Calculated properties

At the PBEsol (partly with r2SCAN force constants) + T-matrix and Boltzmann transport level, interstitial Cr in cubic BAs [F-43m] (neutral, 1e20 defects/cm³) (remark: the same calculation in r2SCAN missed its lab check; from a small supercell, whose images affect the defect strongly) shows a phononic thermal conductivity kph at 200 K of 174 W m-1 K-1, a phononic thermal conductivity kph at 400 K of 94.6 W m-1 K-1 and a phononic thermal conductivity kph at 600 K of 72.1 W m-1 K-1.
According to HSE06 (partly with r2SCAN force constants) + T-matrix and Boltzmann transport, platinum replacing gallium in wurtzite gallium mononitride [P63mc] (charge q = 0, 2S = 3, n_def = 1×10²⁰ cm⁻³, direction-averaged) (remark: the same calculation in r2SCAN missed its lab check; leaves out scattering by the defect's spin or reorientation) has a phononic thermal conductivity kph at 200 K of 129 W m-1 K-1, a phononic thermal conductivity kph at 400 K of 78.8 W m-1 K-1 and a phononic thermal conductivity kph at 600 K of 58.4 W m-1 K-1.
According to PBEsol (partly with r2SCAN force constants) + T-matrix and Boltzmann transport, oxygen replacing carbon in 4H-carborundum (4H polytype, C(h) site, q = +1, 1 unpaired electron, no phonon-carrier scattering, defect concentration 1×10²⁰ cm⁻³, directionally averaged) (remark: the same calculation in r2SCAN missed its lab check on dopants that give free carriers; the defect's scattering is probably a little low; leaves out scattering by the defect's spin or reorientation; from a small supercell, whose images affect the defect strongly) has a phononic thermal conductivity kph at 200 K of 299 W m-1 K-1, a phononic thermal conductivity kph at 400 K of 133 W m-1 K-1 and a phononic thermal conductivity kph at 600 K of 91.1 W m-1 K-1.
According to PBEsol (partly with r2SCAN force constants) + T-matrix and Boltzmann transport, Ga on In's site in bixbyite In2O3 [Ia-3] (S6-symmetric In site, charge +2, no free-carrier scattering, 1e20 defects/cm³) (remark: the same calculation in r2SCAN missed its lab check on dopants that give free carriers; the defect's scattering is probably a little low; rough, as an atom is too loosely held to be harmonic) has a phononic thermal conductivity kph at 200 K of 12.8 W m-1 K-1, a phononic thermal conductivity kph at 400 K of 6.95 W m-1 K-1 and a phononic thermal conductivity kph at 600 K of 5.03 W m-1 K-1.
At the HSE06 (partly with r2SCAN force constants) + T-matrix and Boltzmann transport level, magnesium replacing aluminum in 2H-aluminium nitride (charge state -1, free-carrier scattering neglected, defect concentration 1 × 10²⁰ cm⁻³, directionally averaged) (remark: the same calculation in r2SCAN missed its lab check on dopants that give free carriers; the defect's scattering is probably a little low) shows a phononic thermal conductivity kph at 200 K of 501 W m-1 K-1, a phononic thermal conductivity kph at 400 K of 189 W m-1 K-1 and a phononic thermal conductivity kph at 600 K of 117 W m-1 K-1.
According to r2SCAN + T-matrix and Boltzmann transport, a fluorine interstitial defect in cubic gallium monoarsenide (defects of charge -1 at 1 × 10²⁰ cm⁻³, no scattering by free electrons or holes) (remark: this method missed its lab check on dopants that give free carriers; the defect's scattering is probably a little low) has a phononic thermal conductivity kph at 200 K of 33.0 W m-1 K-1, a phononic thermal conductivity kph at 400 K of 19.1 W m-1 K-1 and a phononic thermal conductivity kph at 600 K of 13.5 W m-1 K-1.
According to PBEsol (partly with r2SCAN force constants) + T-matrix and Boltzmann transport, a boron interstitial defect in carbon (C) [Fd-3m] (defects of charge +1 at 1 × 10²⁰ cm⁻³, no scattering by free electrons or holes) (remark: the same calculation in r2SCAN missed its lab check on dopants that give free carriers; from a small supercell, whose images affect the defect strongly) has a phononic thermal conductivity kph at 200 K of 994 W m-1 K-1, a phononic thermal conductivity kph at 400 K of 468 W m-1 K-1 and a phononic thermal conductivity kph at 600 K of 402 W m-1 K-1.
According to PBEsol (partly with r2SCAN force constants) + T-matrix and Boltzmann transport, chromium replacing gallium in β-gallium sesquioxide [C2/m] (neutral defect with 3 unpaired electrons on the octahedrally coordinated Ga site, at 1×10²⁰ cm⁻³, orientation-averaged) (remark: the same calculation in r2SCAN missed its lab check; leaves out scattering by the defect's spin or reorientation) has a phononic thermal conductivity kph at 200 K of 27.4 W m-1 K-1, a phononic thermal conductivity kph at 400 K of 11.9 W m-1 K-1 and a phononic thermal conductivity kph at 600 K of 7.73 W m-1 K-1.
According to PBEsol (partly with r2SCAN force constants) + T-matrix and Boltzmann transport, Si on P's site in zinc-blende InP [F-43m] (charge -1, no free-carrier scattering, 1e20 defects/cm³) (remark: the same calculation in r2SCAN missed its lab check on dopants that give free carriers; the defect's scattering is probably a little low; the change in the bonds probably reaches beyond the atoms calculated) has a phononic thermal conductivity kph at 200 K of 60.0 W m-1 K-1, a phononic thermal conductivity kph at 400 K of 27.5 W m-1 K-1 and a phononic thermal conductivity kph at 600 K of 16.3 W m-1 K-1.
According to HSE06 (partly with r2SCAN force constants) + T-matrix and Boltzmann transport, Be on Al's site in zinc-blende AlP [F-43m] (charge -1, no free-carrier scattering, 1e20 defects/cm³) (remark: the same calculation in r2SCAN missed its lab check on dopants that give free carriers; the defect's scattering is probably a little low) has a phononic thermal conductivity kph at 200 K of 133 W m-1 K-1, a phononic thermal conductivity kph at 400 K of 59.8 W m-1 K-1 and a phononic thermal conductivity kph at 600 K of 38.6 W m-1 K-1.
At the r2SCAN + T-matrix and Boltzmann transport level, a boron interstitial defect in elemental silicon-I (defects of charge +1 at 1 × 10²⁰ cm⁻³, no scattering by free electrons or holes) (remark: this method missed its lab check on dopants that give free carriers) shows a phononic thermal conductivity kph at 200 K of 192 W m-1 K-1, a phononic thermal conductivity kph at 400 K of 83.6 W m-1 K-1 and a phononic thermal conductivity kph at 600 K of 54.7 W m-1 K-1.
At the r2SCAN + T-matrix and Boltzmann transport level, rhenium replacing aluminum in sapphire (aluminum(III) oxide) (defect conc. 1E20/cm3, q = +1, 3 unpaired e⁻, directional avg., excl. free-carrier scattering) (remark: this method missed its lab check on dopants that give free carriers; the defect's scattering is probably a little low; leaves out scattering by the defect's spin or reorientation; may not be converged in the phonon mesh) shows a phononic thermal conductivity kph at 200 K of 38.9 W m-1 K-1, a phononic thermal conductivity kph at 400 K of 19.8 W m-1 K-1 and a phononic thermal conductivity kph at 600 K of 13.9 W m-1 K-1.